{"formula": "hexagonal ThMn₂Al₃", "sg": "P6/mmm, no. 191", "xc": "DFT-PBE", "formation energy [eV/atom]": -0.30}
{"formula": "hexagonal zinc(II) sulfide", "observed": "ZnS (sphalerite, F-43m): formation enthalpy -202.9 kJ/mol (298 K)", "xc": "DFT-HSE06", "formation energy [eV/atom]": -0.97}
{"formula": "Au3TlBi2", "sg": "P3m1", "xc": "DFT-PBE", "formation energy [eV/atom]": -0.03}
{"formula": "orthorhombic CsYZnTe₃", "sg": "Cmcm, no. 63", "xc": "DFT-HSE06", "formation energy [eV/atom]": -1.30}
{"formula": "hexagonal SrBe₂", "sg": "P6/mmm, no. 191", "xc": "DFT-PBE", "formation energy [eV/atom]": 0.50}
{"formula": "rhombohedral Na₃GeS₃", "sg": "R3̄, no. 148", "xc": "r2SCAN+rVV10", "formation energy [eV/atom]": -1.09}
{"formula": "orthorhombic BiInO₄", "sg": "Cmmm, no. 65", "xc": "DFT-r2SCAN", "formation energy [eV/atom]": -1.30}
{"formula": "monoclinic BaCa₃Ti₄O₁₂", "sg": "Pm, no. 6", "xc": "r2SCAN+rVV10", "formation energy [eV/atom]": -3.47}
{"formula": "rhombohedral La₄As₃Te", "sg": "R3̄m, no. 166", "xc": "DFT-r2SCAN", "formation energy [eV/atom]": -1.88}
{"formula": "tetragonal LaBeN₂", "sg": "I4̄2d, no. 122", "xc": "DFT-r2SCAN", "formation energy [eV/atom]": -0.73}
{"formula": "tetragonal Mo₂B (dimolybdenum boride)", "sg": "I4/m, no. 87", "observed": "Mo2B (tetragonal, I4/mcm): formation enthalpy -106.8 kJ/mol, or -0.369 eV/atom", "xc": "DFT-r2SCAN", "formation energy [eV/atom]": -0.33}
{"formula": "Mn2FeNi2", "sg": "I4/mmm", "xc": "DFT-r2SCAN", "formation energy [eV/atom]": -0.13}